Calculated properties

r2SCAN+rVV10 gives a C atom (bonded to H, O and 2 C) of intact adsorbed iPrOH on hydroxylated anatase TiO2(001), with 4.7 terminal OH per nm² (coverage 0.78 per nm²) (remark: the real surface's full reconstruction is left out) an interatomic distance between bonded C and H atoms of 1.09 Å, an interatomic distance between bonded C and O atoms of 1.47 Å, a C-C bond distance of 1.51 Å and a Δz above the uppermost heavy atom of the adsorbate-free surface of 1.3 Å.
RPBE predicts that cadmium(II) telluride (space group F-43m) (stretched along [100], otherwise unconstrained) has a Cauchy stress at 15% tensile strain of 4.16 GPa, a Cauchy stress at 17.5% tensile strain of 4.93 GPa, a Cauchy stress at 20% tensile strain of 5.70 GPa, a Cauchy stress at 22.5% tensile strain of 6.46 GPa, a Cauchy stress at 25% tensile strain of 7.17 GPa and a Cauchy stress at 27.5% tensile strain of 7.83 GPa.
ωB97X-D3(BJ) gives gaseous V(OH)2⁺ (triplet, cation of: dihydroxovanadium) a Hirshfeld partial charge on vanadium of 1.05 e, a Hirshfeld (stockholder) charge on each hydroxo group of -0.02 e, a Hirshfeld atomic spin population of vanadium of 2.09 and a Hirshfeld spin density on each hydroxide ligand of -0.04.
r2SCAN+rVV10 predicts that the reaction GeH3SiH3(g) → GeH2SiH3* + H* (dissociative adsorption) at the two atoms of one dimer (bare Si and bare Si) on clean 2×1-reconstructed Si(001) (2.36 nm² supercell) (remark: not checked against measurements) has an E_ads before reaction (negative = bound) of -0.74 eV and a reaction energy ΔE (separated reactants → product) of -2.71 eV.
PBEsol predicts that antipolar orthorhombic (Pbca) HfO2 with Er on 12.5% of the cation sites and compensating vacancies on 3.12% of the O sites (stress-free, one quasi-random Hf28Er4O62 cell) (remark: not checked against measurements) has a shortest pseudocubic lattice parameter of 5.036 Å, a pseudocubic lattice parameter bpc, with apc ≤ bpc ≤ cpc of 5.103 Å and a length of the longest pseudocubic cell edge of 5.237 Å.
RPBE gives a Ru-vacancy complex (Ru(Mo)–Vac(Mo)) in molybdenum (space group Im-3m) (lowest-energy state along the hop path) (remark: a rival form or path lies close; the same calculation in PBEsol missed its lab check) a lowest eigenvalue of the elastic dipole tensor (positive for lattice expansion) of -12.1 eV, a P2, elastic dipole tensor eigenvalue with P1 ≤ P2 ≤ P3 (positive for expansion) of -11.5 eV and an elastic dipole tensor, max. principal value (> 0 for expansion) of -11.5 eV.
r2SCAN+rVV10 predicts that P42/nmc tetragonal Hf0.5Zr0.5O2, Yb on 12.5% of cation sites, compensating O vacancies on 3.12% of O sites (unstressed, disorder represented by a single Hf14Zr14Yb4O62 quasirandom cell) has an average effective coordination number of O of 3.5 and a mean bond length at O sites of 2.165 Å.
a mean-field microkinetic model on rev-vdW-DF2 (worse than guessing on published processes) gives three-step thermal ALD of CoSi using CoCl2(TMEDA) followed by Si2Cl6 and then H2 on the Co/Si-terminated (100) face of CoSi (doses: 10 Pa for 2 s then 100 Pa for 10 s then 100 Pa for 10 s, with 5 s purges, tmeda: tetramethylethylenediamine) (remark: this model missed its lab check; growth from the precursor alone may be false; the precursor already loosens a ligand as it lands; the model has no sink for the precursor's carbon, so any that stays limits growth; no sign that the precursor is stable; some by-products' volatility is assumed; rests on which adsorbates are assumed to crowd each other; the precursor may go on decomposing, so the real window may end far lower; the film may be impure; the window has gaps; a dose's limit may be the assumed depth at some temperatures) an upper temperature limit of the ALD window (scanned from 50 to 400 °C) of 400 °C.
scalar-relativistic PBE0 predicts that an isolated pair of neutral Al and Sb atoms (lowest electronic state found, relative to the separate atoms) (remark: not checked against measurements; the basis may hold a barely bound electron too tightly) has a V(r = 0.4 Å) of 2349.2 eV.
r2SCAN-D4//ωB97X-D3(BJ) predicts that Cl atom loss from gaseous GaCl(OH)2 to form Ga(OH)2 (remark: not checked against measurements) has an energy required to break the bond at T = 0 K of 4.20 eV.
r2SCAN-D4/SMD//B3LYP-D4 predicts that the aqueous cleavage of the Si-N bond of Si(OSiH3)(NH2)2-NHSiH3 (a cluster model of silicon oxynitride) by H3PO4 (3 further explicit waters, etchant at 1 mol/L, associative path) (remark: this method missed its lab check; probably overstates the barrier, as another protonated group would leave first; ωB97M-V's Si-N barriers are far below those from measured etch rates) has a ΔG‡(25 °C, largest rise from reactants or any earlier minimum) of 35.0 kJ mol⁻¹ and a log10 of the per-bond transition state theory rate in s⁻¹ at 25 °C in 1 M etchant of 6.7.
r2SCAN+rVV10 predicts that P42/nmc tetragonal Hf0.5Zr0.5O2 containing 6.25% germanium on the metal sites (lattice-matched to the polar phase's (111) plane under 0% biaxial strain, own minimum-energy orientation, cation disorder from a single Hf15Zr15Ge2O64 SQS) has a volume per cation of 33.25 Å³ and an average in-plane normal stress, (σ1 + σ2)/2, tension positive of 0.0 GPa.